First-principles data

hybrid DFT (HSE06) predicts that the Pb2HgS2I2(010) surface (C2/m) (6.6 Å thick layer) has a calculated minimum vertical band gap of 2.701 eV.
hybrid DFT (HSE06) gives Ca2MoO5 (C2) a calculated minimum vertical band gap of 4.574 eV.